Y5Bi4S (I4/m); r2SCAN+rVV10; mean Bader atomic volume of yttrium: 17.1 Å³; mean Bader atomic volume of bismuth: 43.4 Å³; mean Bader atomic volume of sulfur: 32.0 Å³
Cu2MgAsSe4 (I-42m); DFT (r2SCAN); Cu 3d partial density of states at the Fermi level per eV per Cu atom: 0.31; As 4s partial density of states at the Fermi level per eV per As atom: 0.38; As 4p partial density of states at the Fermi level per eV per As atom: 0.039; Se 4p partial density of states at the Fermi level per eV per Se atom: 0.54
Na2ScInSi4O12 (C2); DFT (r2SCAN); energy spacing of the two uppermost valence bands: 0.04 eV
Y3Cu4Ge4 (Immm); DFT (r2SCAN); mean Bader atomic volume of yttrium: 15.8 Å³; mean Bader atomic volume of copper: 16.2 Å³; mean Bader atomic volume of germanium: 21.8 Å³
LaNi4Ge2 (R-3m); DFT (r2SCAN); ε2^inter(0.5 eV): 71; ε2^inter(0.75 eV): 39; ε2^inter(1 eV): 26; ε2^inter(1.25 eV): 26; ε2^inter(1.5 eV): 20; ε2^inter(2 eV): 14
Tb9Sb5O5 (P4/n); DFT (r2SCAN); ħω_p: 2.24 eV; root-mean-square Fermi velocity: 4.34 ×10⁵ m/s; figure of merit ρ0λ: 46.5 ×10⁻¹⁶ Ω m²; minimum unscreened plasma frequency: 1.08 eV; maximum plasma energy ħω_p: 2.63 eV; ρ × λ (best axis): 34.7 ×10⁻¹⁶ Ω m²
Fr2AgAlCl6 (Fm-3m); hybrid DFT (HSE06); calculated minimum direct energy gap: 3.74 eV; calculated electronic band gap Eg with SOC included: 3.72 eV; calculated Eg^dir (with SOC): 3.72 eV
SrMnGe2S6 (C2/c); r2SCAN+rVV10; density: 3.23 g cm⁻³
K3AgPu2O9 (P-3m1); DFT (r2SCAN); dNN(Pu–O): 1.93 Å; dNN(Ag–O): 2.32 Å; dNN(K–O): 2.95 Å
Rb3Ce3MgS8 (R-3m); r2SCAN+rVV10; dNN(Mg–S): 2.70 Å; dNN(Ce–S): 2.75 Å; dNN(Rb–S): 3.30 Å
Sc2Mg3Al3 (Pm); DFT (r2SCAN); ε2^inter(0.5 eV): 52; ε2^inter(0.75 eV): 35; ε2^inter(1 eV): 35; ε2^inter(1.25 eV): 32; ε2^inter(1.5 eV): 29; ε2^inter(2 eV): 21
CsTlInCl3 (C2/m); DFT (r2SCAN); r2SCAN Eg w/o SOC: 1.80 eV